Computed values

## ordered Ba0.25Sr0.75O (P6_3/mmc, hexagonal)
PET-OMAD-S (machine-learned potential) results
Tr(κL)/3 at 300 K: 3.078 W m⁻¹ K⁻¹
κL (⊥ c, 300 K): 2.630 W m⁻¹ K⁻¹
κL along the c axis at 300 K: 3.975 W m⁻¹ K⁻¹
isotropic average of the lattice thermal conductivity tensor at 300 K in the absence of isotopic disorder: 3.083 W m⁻¹ K⁻¹

## PdZnAgCu (P4mm, tetragonal)
HSE06 results
remark: doubtful: it relaxed to a cell whose proportions differ from the given one's by over 8%
formation energy per atom: -0.17 eV/atom

## NaHS (P21/m)
HSE06 results
formation energy per atom: -0.76 eV/atom
experiment: NaHS (R-3m): formation enthalpy -236.4 kJ/mol (298 K)

## TiTaZrAl5 (P4/mmm, tetragonal)
PET-OMat-S (machine-learned potential) results
single-crystal elastic constant C44: 81.98 GPa
Hill-averaged Poisson ratio: 0.267
speed of sound (longitudinal, polycrystalline): 5.956 km/s
polycrystalline shear wave velocity: 3.359 km/s
Debye temperature from elastic constants: 432.6 K

## Nb2PtAl3 (Cmmm)
PET-OMAD-S (machine-learned potential) results
remark: without LO-TO splitting
highest-frequency Γ mode without LO–TO splitting: 341 1/cm

## NbWB2 (Pmc2_1, orthorhombic)
HSE06 results
density of states within about 0.2 eV of the Fermi energy: 0.307 states/eV per atom

## Mg2Nb2Ti (I4/mmm, tetragonal)
MACE-MPA-0 (machine-learned potential) results
formation energy per atom: 0.11 eV/atom

## Ag2InSn3 (Fmm2)
PET-OMat-S (machine-learned potential) results
bulk elastic modulus: 55 GPa

## Sc3AsS2 (Immm, orthorhombic)
RPA@r2SCAN results
formation energy per atom: -1.91 eV/atom

## ordered GaP0.8Sb0.2 (I-4m2, tetragonal)
N12 results
V/N: 21.4 Å³ per atom

## In3GaP2Sb2 (C2), +2% biaxial strain in the (100) plane
MACE-MPA-0 (machine-learned potential) results
softest optical mode frequency at q = 0 (negative if unstable): 54.31 1/cm

## Pb2TeBr2 (R-3m, rhombohedral)
LDA results
remark: without LO-TO splitting
highest-frequency Γ mode without LO–TO splitting: 134 1/cm